clean α-Al2O3(0001), surface O atom (bonded to 2 Al, and to Hf of the adsorbate; 0.1 Å above the adsorbate-free surface's top heavy atom) beside the adsorbed product of the step HfCl4 → HfCl3* + Cl*, coverage 0.73 per nm² by r2SCAN on r2SCAN+rVV10 geometries (remark: the product may have lower forms) → Bader charge on O in the ground state -1.55 e, final-state Bader charge of O, including the core-hole charge -0.90 e
α-quartz SiO2(10-10) with 7.6 vicinal silanols per nm², surface O atom (bonded to H and Si; accepting an H bond from O, donating an H bond to O; 0.3 Å below the surface's top heavy atom; one of 5 alike) by r2SCAN on r2SCAN+rVV10 geometries → Bader charge on O in the ground state -1.48 e, final-state Bader charge of O, including the core-hole charge -0.88 e
beta-Ga2O3 (C2/m), Bi on Ga's site, charge +2, on the Ga site with 6 O at 1.94 to 2.07 Å, atom: O with 2 Ga at 1.89 to 2.01 Å and 1 Bi at 2.07 Å, 2.1 Å from the defect by r2SCAN → ground-state Bader charge of O -1.19 e, O Bader charge variation ΔQ with respect to the perfect lattice 0.11 e
B4 zinc oxide, germanium atom occupying a zinc lattice site, charge +2, atom: O with 1 Ge at 1.79 Å and 3 Zn at 2.11 to 2.13 Å, 1.8 Å from the defect by r2SCAN → ground-state Bader charge of O -1.28 e, O Bader charge variation ΔQ with respect to the perfect lattice -0.01 e
clean m-HfO2(-111), surface O atom (bonded to 2 Hf; level with the surface's top heavy atom; one of 3 alike) by r2SCAN on r2SCAN+rVV10 geometries → Bader charge on O in the ground state -1.20 e, final-state Bader charge of O, including the core-hole charge -0.72 e
monoclinic zirconium dioxide (P2_1/c), oxygen-site vacancy next to a fluorine atom occupying an oxygen lattice site, charge +1, on the O site with 4 Zr at 2.15 to 2.27 Å and the O site with 3 Zr at 2.05 to 2.16 Å by r2SCAN → Bader atomic charge at a single O site (distance to defect centre: 3.6 Å) -1.34 e, Bader atomic charge at a single Zr site (distance to defect centre: 3.6 Å) 2.67 e, 2-atom average of the O net atomic charge (Bader) at 3.9 Å from the defect center -1.34 e, Bader atomic charge at a single O site (distance to defect centre: 4.6 Å) -1.35 e
Mo(110), with half a layer of O in threefold hollows (2×1), surface O atom (bonded to 3 Mo, and to Zr of the adsorbate; 0.1 Å above the adsorbate-free surface's top heavy atom; one of 2 alike) beside reacted ZrCp(NMe2)3 (split into C9H17N2Zr (on Mo and O) and C2H6N (on Mo)), coverage 0.89 per nm² by r2SCAN on r2SCAN+rVV10 geometries (remark: other products may be lower) → Bader charge on O in the ground state -1.21 e, final-state Bader charge of O, including the core-hole charge -0.81 e, difference between the highest and lowest initial-state O 1s shifts of like atoms 0.08 eV
O-precovered Ru(0001) (0.25 ML, hcp sites, 2×2), O atom (bonded to C, and to Ru of the surface) of intact adsorbed MeCHO, coverage 0.99 per nm² by r2SCAN on r2SCAN+rVV10 geometries → Bader charge on O in the ground state -1.14 e, final-state Bader charge of O, including the core-hole charge -0.75 e, change in adsorbate Bader electron population from the ground state to the core-hole state (overestimates electron transfer) 0.82
(2×2)-O_fcc/Ir(111) at θ_O = 0.25, O atom (bonded to H and C, and to Ir of the surface; donating an H bond to O) of intact adsorbed iPrOH, coverage 0.98 per nm² by r2SCAN on r2SCAN+rVV10 geometries → Bader charge on O in the ground state -1.16 e, final-state Bader charge of O, including the core-hole charge -0.78 e, change in adsorbate Bader electron population from the ground state to the core-hole state (overestimates electron transfer) 0.32
Mo3Al (Pm-3n), interstitial O, another low site, O next to 1 Al and 2 Mo, 1.41 Å from the nearest ideal Al site by r2SCAN → partial charge on oxygen from Bader analysis -1.41 e, QTAIM atomic basin volume of O 8.7 Å³
Ge(100)-(2×1) with every dimer capped by one OH and one H, the OH groups aligned on one side of the row, surface O atom (bonded to Ge, and to Si of the adsorbate; level with the adsorbate-free surface's top heavy atom) beside the adsorbed product of the step O-H* + SiMe3(NMe2) → O-SiMe3* + HNMe2, coverage 0.78 per nm² by r2SCAN on r2SCAN+rVV10 geometries (remark: the product may have lower forms) → Bader charge on O in the ground state -1.45 e, final-state Bader charge of O, including the core-hole charge -0.87 e
HfSiO4 (hafnium silicate) (I4_1/amd), silicon-on-hafnium antisite, charge 0, atom: O with 1 Si at 1.59 Å and 1 Hf at 1.99 Å, 3.0 Å from the defect by r2SCAN → ground-state Bader charge of O -1.47 e, O Bader charge variation ΔQ with respect to the perfect lattice 0.01 e